DFT results

IrRhPt10 [C2/m], +3% biaxial strain in the (001) plane by HSE12 → mean atomic volume 15 Å3/atom
triclinic La3YAg4Te8 [No. 1] by MACE-MPA-0+D3(BJ) (machine-learned potential) → enthalpy of formation -1.0 eV atom⁻¹